When orthorhombic Cs6Ni3As2P4 (Cmcm) is calculated with r2SCAN, the atomic volume is 30.9 Å³/atom.
When triclinic KNaNi2O4 (P1) is calculated with r2SCAN+U, the atomic volume is 13.7 Å³/atom.
We ran r2SCAN on cubic Sc4N3 (Pm-3m) and found that its atomic volume is 13.0 Å³/atom.
When PON (Ima2) is calculated with r2SCAN, the atomic volume is 13.2 Å³/atom.
We ran r2SCAN+rVV10 on tetragonal MgCdZn2Te4 (I-42m) and found that its atomic volume is 31.2 Å³/atom.
We ran PBEsol on Hf3TiB4N2 (P-6m2) and found that its atomic volume is 10.0 Å³/atom.
We ran HSE06 on monoclinic KNa8V3O3S9 (Cc) and found that its atomic volume is 22.1 Å³/atom.
When VW2B3 (Cmcm) is calculated with r2SCAN+D4, the atomic volume is 9.8 Å³/atom.
We ran r2SCAN+rVV10 on orthorhombic InGaP2 (Pmn2_1) and found that its atomic volume is 22.6 Å³/atom.
When monoclinic NdCrOSe2 (C2/m) is calculated with r2SCAN, the atomic volume is 18.6 Å³/atom.
When NaVWO6 (F-43m) is calculated with r2SCAN+U, the atomic volume is 11.8 Å³/atom.
When orthorhombic Ga2SbAs (Pna2_1) is calculated with r2SCAN+rVV10, the atomic volume is 25.3 Å³/atom.